formula	system	functional	remark	Hf 4f7/2 core-level binding energy (CLBE, from the surface's pre-adsorption vacuum level, aligned to one measured peak) [eV]
clean m-HfO2(-111)	surface Hf atom (bonded to 6 O, and to Cl of the adsorbate; 1.3 Å below the adsorbate-free surface's top heavy atom; one of 4 alike) beside the adsorbed product of the step ZrCl4 → ZrCl3* + Cl*, areal coverage of 0.76 per square nanometer	r2SCAN ΔSCF on r2SCAN+rVV10 geometries	its lab check passed, but had no case like this; its calibration, in a metal, may not carry over; the product may have lower forms; less sure for a transition metal in a compound	21.74